- orthorhombic Mo-Fe compound Mo4Fe3 (space group Cmmm, no. 65), neutral molybdenum monovacancy (V_Mo) (15-fold site), 42 atoms/cell: PBEsol+DMFT largest lasting moment of a d shell in the paramagnet 0.747 μB, largest instantaneous moment of a d shell 1.957 μB